First-principles data

We ran r²SCAN on LiPd2Al in Fm-3m and found that its crystal density is 7.66 g/cc, its decomposition energy ΔEd (compound minus competing phases) is -40 meV/atom, its cohesive energy Ec is 4.15 eV per atom and its DOS at the Fermi level is 0.42 per eV per atom.

When CuNiO2 in P63/mmc is calculated with r²SCAN, the crystal density is 6.21 g/cc, the decomposition energy ΔEd (compound minus competing phases) is 25 meV/atom, the cohesive energy Ec is 4.50 eV per atom and the DOS at the Fermi level is 0.43 per eV per atom.

We ran r2SCAN+rVV10 on MoBrF2 in C2/m and found that its crystal density is 4.74 g/cc, its decomposition energy ΔEd (compound minus competing phases) is 65 meV/atom and its cohesive energy Ec is 4.24 eV per atom.

We ran r²SCAN on Mo3Ni3SiP2 in P-62m and found that its crystal density is 8.35 g/cc, its decomposition energy ΔEd (compound minus competing phases) is -11 meV/atom, its cohesive energy Ec is 5.25 eV per atom and its DOS at the Fermi level is 0.36 per eV per atom.

When SrLuO2Br in Cmcm is calculated with GGA-PBE, the crystal density is 5.72 g/cc, the decomposition energy ΔEd (compound minus competing phases) is 165 meV/atom and the cohesive energy Ec is 5.49 eV per atom.

When CsBeF3 in Pnma is calculated with r²SCAN, the crystal density is 3.62 g/cc, the decomposition energy ΔEd (compound minus competing phases) is -1 meV/atom and the cohesive energy Ec is 4.81 eV per atom.

When CeZr2O6 in P42/nmc is calculated with r²SCAN, the crystal density is 6.47 g/cc, the decomposition energy ΔEd (compound minus competing phases) is 69 meV/atom and the cohesive energy Ec is 7.26 eV per atom.

We ran r2SCAN+rVV10 on ZnBe2CrN4 in I-4 and found that its crystal density is 4.39 g/cc, its decomposition energy ΔEd (compound minus competing phases) is 123 meV/atom and its cohesive energy Ec is 4.72 eV per atom.

When FeNbSe2 in P3m1 is calculated with r2SCAN+rVV10, the crystal density is 6.25 g/cc, the decomposition energy ΔEd (compound minus competing phases) is 257 meV/atom and the cohesive energy Ec is 4.80 eV per atom.

We ran r2SCAN+rVV10 on Gd2PI2 in P-3m1 and found that its crystal density is 6.37 g/cc, its decomposition energy ΔEd (compound minus competing phases) is -90 meV/atom, its cohesive energy Ec is 4.74 eV per atom and its DOS at the Fermi level is 0.34 per eV per atom.

We ran GGA-PBE on ErPtAs in P63mc and found that its crystal density is 12.08 g/cc, its decomposition energy ΔEd (compound minus competing phases) is 15 meV/atom and its DOS at the Fermi level is 0.22 per eV per atom.

When ScNb3O6 in R-3 is calculated with GGA-PBE, the crystal density is 5.04 g/cc, the decomposition energy ΔEd (compound minus competing phases) is 10 meV/atom, the cohesive energy Ec is 7.02 eV per atom and the DOS at the Fermi level is 0.18 per eV per atom.